First-principles data

TiNbGe (P-62m) by DFT-r2SCAN -> mean atomic volume 16.4 A^3/atom
LiMn2(PO4)2·2H2O (P1) by r2SCAN+U -> mean atomic volume 9.9 A^3/atom